Simulation summary

When YB (R3̄m) is calculated with r2SCAN+rVV10, the shear modulus is 31 GPa and the Young's modulus is 83 GPa.
When a (103)-oriented surface of Y₃GeS₂ (Immm) is calculated with r²SCAN, the adsorption energy of whole H2 in r2SCAN is -0.21 eV.
We ran the study of a defect (r2SCAN+rVV10, against HSE06's band edges) on a P interstitial defect (Pᵢ) in AsS (Pbcn) and found that its defect's formation energy in mid-gap, under the growth that favours it is 1.81 eV and its interstitial's formation energy in mid-gap, from its element is 1.58 eV.
When a (101)-oriented surface of NbNiP (Pnma) (spin polarisation off) is calculated with r²SCAN, the surface energy is 2.11 J/m².
When a (0001)-oriented surface of FeWN₂ (P6₃/mmc) is calculated with r²SCAN, the adsorption energy of whole H2 in r2SCAN is -0.57 eV.
When yellow-phase CsSnI₃ (Pnma) is calculated with HSE06+D3, the energy of formation is -1.06 eV per atom.
When Sn₂MoO₆ (P4₂/mnm) is calculated with HSE06, the net moment is 0.00 μB per atom.
When a (110)-oriented surface of Ti₂TcOs (Fm3̄m) is calculated with r²SCAN, the surface energy is 2.91 J/m².